DFT results

## MoSiC2 [R3m]
PET-OMAD-S (machine-learned potential) results
Voigt–Reuss–Hill shear modulus: 83.34 GPa
modulus of elasticity (Hill average): 221.4 GPa
C11: 331.9 GPa
C12: 132.8 GPa
C13: 147.7 GPa
C33: 430.5 GPa

## ordered NaMg0.25Zn0.75As [I-42m]
PET-OMAD-S (machine-learned potential) results
Voigt–Reuss–Hill shear modulus: 21.72 GPa
modulus of elasticity (Hill average): 54.48 GPa
frequency of the highest optical mode at Γ in the computed cell: 292.5 cm-1
energy of mixing ΔE_mix (reference states: NaMgAs and NaZnAs, both in space group P4/nmm): -0.960 meV per atom
polycrystalline Poisson's ratio ν (Hill average): 0.254
polycrystalline longitudinal sound velocity: 4.005 km s⁻¹

## ScInAl2N4 [R3m]
PBEsol results
Voigt–Reuss–Hill shear modulus: 141.6 GPa
modulus of elasticity (Hill average): 350.7 GPa
C11: 434.0 GPa
C12: 136.6 GPa
C13: 94.56 GPa

## zinc-blende ZnS [F-43m], -1% biaxial strain in the (001) plane
PBEsol results
Voigt–Reuss–Hill shear modulus: 34.42 GPa
modulus of elasticity (Hill average): 90.71 GPa
strain energy: 1.491 meV per atom
polycrystalline Poisson's ratio ν (Hill average): 0.318
polycrystalline longitudinal sound velocity: 5.502 km s⁻¹
experiment: unstrained ZnS (cubic, F-43m): shear modulus 31.5 GPa, Poisson's ratio 0.31 (polycrystal, 293 K); unstrained ZnS (zinc blende, F-43m): Young's modulus 74.5 GPa; unstrained ZnS (β, F-43m): longitudinal speed of sound 5.51 km/s